{"formula": "AlSiS", "sg": "R3̄m, #166", "xc": "r2SCAN+rVV10", "B0 [GPa]": 43}
{"formula": "Ga₂AlAsTe₃", "sg": "Cm, #8", "xc": "r2SCAN+rVV10", "ΔEf [eV per atom]": -0.43}
{"formula": "CaTeO₃", "sg": "P2₁, #4", "xc": "r2SCAN meta-GGA", "ΔEf [eV per atom]": -2.12, "experiment": "CaTeO3 (phase not stated): formation enthalpy = -1123 kJ/mol"}
{"formula": "V3N2", "sg": "R-3c", "case": "(11-23) surface", "xc": "r2SCAN meta-GGA", "surface energy per unit area [J m-2]": 2.23}